r²SCAN+rVV10 run on Co-for-Mo substitution in a freestanding 2H-phase MoS2 monolayer (remark: a lower bound, as the guest's own compounds aren't counted; not checked against measurements) finished: formation energy when neutral (Mo-rich, with Co from hcp Co) = 4.21 eV, formation energy when neutral (S-rich, with Co from hcp Co) = 1.43 eV
rev-vdW-DF2 run on Nb substituting for W adjacent to V_Se in free-standing monolayer 2H-WSe2 (remark: a carrier spreads over the cell; not checked against measurements) finished: formation energy when neutral (from bcc Nb, bcc W and solid Se) = 1.84 eV